Simulation summary

diffusion of the pair of substitutional Cl and a vacancy on Ti sites along the (011) twin boundary in C54 TiSi2, taking a as the shortest and c as the longest cell axis; r2SCAN meta-GGA (remark: not checked against measurements; the defect's lowest form includes an antisite, and might come apart); E$_{segr}$ vs the same defect in bulk TiSi$_{2}$ (<0 = bound) -0.84 eV
diffusion of the interstitial N along the coincidence interface of C54 TiSi2(001) with bcc Ta(110), matched at 6:15 surface cells, rotated by 10.7°, Ta strained by 1.6% and 0.2%, with a the shortest axis and c the longest; RPBE (remark: the same calculation in r2SCAN missed its lab check; an idealized interface; the defect probably lies lower away from the interface); E$_{segr}$ vs the same defect in bulk TiSi$_{2}$ (<0 = bound) -3.11 eV